initially clean amorphous InGaZnO4 with 1.7 O atoms per nm² each replaced by 2 Br, periodic surface cell, 1.16 nm² in area | HSE06//r2SCAN+rVV10 (remark: one patch of a glass that a learned potential made) | highest occupied level of the slab's upper half (relative to vacuum): -8.06 eV | lowest unoccupied level of the slab's upper half (relative to vacuum): -5.21 eV
bixbyite Y2O3(111) with 3.1 bridging OH nm⁻², after Cl substitution of 1.0 OH nm⁻², periodic surface cell, 1.94 nm² in area | r2SCAN+rVV10 | highest occupied level of the slab's upper half (relative to vacuum): -5.79 eV | lowest unoccupied level of the slab's upper half (relative to vacuum): -1.51 eV
restructured hydroxylated hexagonal La2O3(0001) carrying OH, following ligand exchange of 0.8 OH nm⁻² for F, periodic surface cell, 1.20 nm² in area | r2SCAN+rVV10 | highest occupied level of the slab's upper half (relative to vacuum): -4.69 eV | lowest unoccupied level of the slab's upper half (relative to vacuum): -0.76 eV
rearranged form of fluorinated rutile TiO2(110), with terminal F and bridging F, after replacing 0.9 O per nm² by 2 F each, periodic surface cell, 1.15 nm² in area | HSE06//r2SCAN+rVV10 (remark: sensitive to the slab's thickness) | highest occupied level of the slab's upper half (relative to vacuum): -10.25 eV | lowest unoccupied level of the slab's upper half (relative to vacuum): -6.01 eV
(010)-oriented β-Ga2O3 with a hydroxylated surface (5.8 terminal and 5.8 bridging OH/nm² before exchange) on which bromine has displaced 0.7 OH/nm², periodic surface cell, 1.37 nm² in area | r2SCAN+rVV10 | highest occupied level of the slab's upper half (relative to vacuum): -7.18 eV | lowest unoccupied level of the slab's upper half (relative to vacuum): -3.76 eV
Si(110), with one H on each top Si atom, after adsorbing 3.2 H per nm², 1.25 nm² cell | HSE06//r2SCAN+rVV10 (remark: a rebuilt layer, which a real surface needn't reach; r2SCAN+rVV10 missed its lab check on level shifts) | highest occupied level of the slab's upper half (relative to vacuum): -5.13 eV | lowest unoccupied level of the slab's upper half (relative to vacuum): -3.43 eV
aminated monoclinic HfO2(001), with 3.8 bridging NH2 and 3.8 bridging OH per nm², after replacing 2.8 NH2 per nm² by F, periodic surface cell, 1.05 nm² in area | HSE06//r2SCAN+rVV10 (remark: the starting surface has a lower form) | highest occupied level of the slab's upper half (relative to vacuum): -7.72 eV | lowest unoccupied level of the slab's upper half (relative to vacuum): -2.33 eV
initially pristine α-Al2O3(0001) with HBr adsorbed at 5.1 nm⁻², periodic surface cell, 1.37 nm² in area | r2SCAN+rVV10 | highest occupied level of the slab's upper half (relative to vacuum): -7.92 eV | lowest unoccupied level of the slab's upper half (relative to vacuum): -2.45 eV
Si0.5Ge0.5(100), with OH on each dimer's Si and H on its Ge, on alternate sides of the row, periodic surface cell, 1.23 nm² in area | r2SCAN+rVV10 (remark: one random arrangement of the alloy) | highest occupied level of the slab's upper half (relative to vacuum): -4.70 eV | lowest unoccupied level of the slab's upper half (relative to vacuum): -3.37 eV
HCl/wz-ZnO(10-10) adsorption system (6.0 molecules nm⁻², initially bare surface), periodic surface cell, 1.34 nm² in area | r2SCAN+rVV10 | highest occupied level of the slab's upper half (relative to vacuum): -7.70 eV | lowest unoccupied level of the slab's upper half (relative to vacuum): -5.98 eV
F-substituted α-cristobalite SiO2(101) (4.9 F/nm² before substitution, 1.2 O/nm² removed, 2 F added per O removed), periodic surface cell, 1.63 nm² in area | HSE06//r2SCAN+rVV10 | highest occupied level of the slab's upper half (relative to vacuum): -10.41 eV | lowest unoccupied level of the slab's upper half (relative to vacuum): -2.10 eV
AlN(10-10), with one OH on each top Al and one H on each top N, after replacing 4.3 OH per nm² by F, periodic surface cell, 0.93 nm² in area | r2SCAN+rVV10 (remark: the starting surface has a lower form) | highest occupied level of the slab's upper half (relative to vacuum): -7.92 eV | lowest unoccupied level of the slab's upper half (relative to vacuum): -2.79 eV
hydroxylated rutile SnO2(110), with 4.7 terminal OH and 4.7 bridging OH per nm², after replacing 2.3 OH per nm² by Cl, 1.29 nm² cell | HSE06//r2SCAN+rVV10 (remark: sensitive to the slab's thickness) | highest occupied level of the slab's upper half (relative to vacuum): -8.27 eV | lowest unoccupied level of the slab's upper half (relative to vacuum): -5.51 eV
4H-SiC(0001), with one H on each top Si atom, after adsorbing 2.0 O per nm², periodic surface cell, 0.98 nm² in area | HSE06//r2SCAN+rVV10 (remark: a rebuilt layer, which a real surface needn't reach; on the hexagonally stacked one of this polytype's two terraces; r2SCAN+rVV10 missed its lab check on level shifts) | highest occupied level of the slab's upper half (relative to vacuum): -6.61 eV | lowest unoccupied level of the slab's upper half (relative to vacuum): -3.28 eV
initially bare Ge(100), with buckled dimers (p(2×2)), after adsorbing 1.6 Br per nm², 1.28 nm² cell | HSE06//r2SCAN+rVV10 (remark: r2SCAN+rVV10 missed its lab check on level shifts) | highest occupied level of the slab's upper half (relative to vacuum): -5.60 eV | lowest unoccupied level of the slab's upper half (relative to vacuum): -4.75 eV
fluorine-modified α-MoO3(010) (3.1 O/nm² of the bare surface replaced, each by 2 F), periodic surface cell, 1.29 nm² in area | HSE06//r2SCAN+rVV10 (remark: a rebuilt layer, which a real surface needn't reach; the slab may be too thin) | highest occupied level of the slab's upper half (relative to vacuum): -9.77 eV | lowest unoccupied level of the slab's upper half (relative to vacuum): -6.37 eV